(100)-oriented Ir1 O8 V2 W1 surface (space group Imm2, No. 44), 9.8 Å film by vdW-DF-C09 => net magnetization 0.1 μ_B/atom
Co4 Ge1 Si3 V2 (space group Amm2, No. 38) by DFT-PBEsol (remark: doubtful: the cells may be in different spin or electronic states, so their differences needn't come from the stated change) => net magnetization 0.0 μ_B/atom
(110)-oriented Co1 Rh4 surface (space group I4/m, No. 87), 8.3 Å film by vdW-DF-C09 => net magnetization 0.5 μ_B/atom
Fe1 Ni7 Pd4 (space group P2/m, No. 10) by DFT-PBEsol => net magnetization 0.7 μ_B/atom
MoCo2, (001) film, about 8 Å thick ({0001} on the underlying hexagonal axes) by vdW-DF2 => net magnetization 0.2 μ_B/atom
B35 iron germanide by PBEsol+SOC => net magnetization 0.6 μ_B/atom [measured: FeGe (B20, P213): saturation moment per atom 0.5 μB (bulk, field-saturated helimagnet)]
Cr1 In1 S3 (space group Cmc2_1, No. 36), 2D sheet, 2 layers by DFT (LDA) => net magnetization 0.6 μ_B/atom
HfTi2VSe8 (space group P2/m), sheet, 1 layer by HISS => net magnetization 0.1 μ_B/atom